Computed values

Compound; Symmetry; System; Theory; Remark; Result
Fe2PdPtTe8; C2/m; +1% biaxial strain in the (001) plane; v2-sregTM; -; net magnetic moment 0.17 μB per atom
ZrIr2Au; P4/mmm; +2% uniaxial strain along [001], other dimensions held; v2-sregTM; -; "density of states within about 0.2 eV of the Fermi level 0.796 states/eV per atom; mean Fermi velocity 3.204 10⁵ m/s"
GaSH; P1; -; mBEEF; doubtful: it includes the strain energy of another functional's geometry; formation energy -0.49 eV per atom
Zr4N4BrClI2; C2; -; HSE06+D3; -; computed band gap 2.83 eV
Pd7Cd; Fm-3m; +2.4% biaxial strain parallel to (110); HSE06; -; computed band gap 0.00 eV
A15 V3Au; -; -0.75% biaxial strain parallel to (111); LAK; -; density of states within about 0.2 eV of the Fermi level 1.439 states/eV per atom
InAlPAs; P3m1; -; PBEsol; -; bulk modulus 69 GPa
Zr2TiC2; P4/mbm; -; r2SCAN; -; density of states within about 0.2 eV of the Fermi level 0.787 states/eV per atom
Ca2Ge3O8; C2/m; -; rigid-ion Morse (force field); -; "shear modulus (Hill average) 58.36 GPa; Young's modulus (Hill average) 154.9 GPa; Poisson's ratio (Hill average) 0.327; longitudinal speed of sound in a polycrystal 7.021 km/s; transverse speed of sound in a polycrystal 3.562 km/s; elastic Debye temperature 521.7 K"
TaPtGe; Pnma; -; SCAN+rVV10; -; density of states within about 0.4 eV of the Fermi level 0.491 states/eV per atom
triclinic double perovskite Sr2MgMoO6; -; -; MS-PBEl; -; "onset of strong absorption (10 per μm) 3.095 eV; reflectance at 589 nm 18.62 %; refractive index at 589 nm 2.518; extinction coefficient at 589 nm 0.000; refractive index at 193 nm 1.715; extinction coefficient at 193 nm 0.042"
C6H6INO; P2_1; P = 1.5 GPa; rVV10; doubtful: the cell may not be fully relaxed; computed smallest direct gap 3.162 eV
MoNbGe2; P-6m2; P = 5 GPa; v2-sregTM; -; "reflectance at 589 nm 41.38 %; refractive index at 589 nm 2.654; extinction coefficient at 589 nm 2.181; refractive index at 193 nm 1.960; extinction coefficient at 193 nm 2.077"
Mn2Co4AlSi; R-3m; -; r2SCAN; -; bulk modulus 219 GPa
Cs2Cu2HfSe4; C2; -; HSE06; -; formation energy -1.03 eV per atom
Fe6CoMn2Ni3; P4mm; -; r2SCAN; -; net magnetic moment 2.12 μB per atom
MnRuSi2; P2_1; with the lattice vectors of MnFeSi2; r2SCAN; -; "mean distance to the nearest neighbour 2.284 Å; mean distance from the Ru site to its 13 nearest neighbours 2.582 Å"
Zn3PdGa3Sn2; P-62m; -; PBEsol; -; formation energy -0.07 eV per atom
In5AlP4As2; P3m1; -; HSE06; -; computed band gap 1.04 eV
PbSnZnTe3; Imm2; -; PET-OMat-S (machine-learned potential); -; lowest optical phonon at the zone centre (negative if imaginary) -91.83 cm⁻¹
Y2ScGaN4; Fmmm; -; HSE06; -; computed band gap 1.62 eV
MgCrMn2B4; Pmmm; -; PBEsol; -; bulk modulus 197 GPa
Ga4B3N7; R3m; -; r2SCAN; -; hole mass (harmonic mean over directions) 0.563 m_e
Ni5CuP; P4/mmm; with the lattice vectors of Pt5CuP; PBEsol; -; net magnetic moment 0.04 μB per atom